Task: estimate the optB86b-vdW result for Te(As) (site 5 of 7) in InGa6As7 [Cm] (1/21 substitution) (remark: doubtful: it includes the strain energy of another functional's geometry).
Answer: energy of substitution 0.45 eV

Task: estimate the HSE06 result for Br(N) in rock-salt GaN (1/27 substitution) (remark: doubtful: it includes the strain energy of another functional's geometry).
Answer: energy of substitution 5.68 eV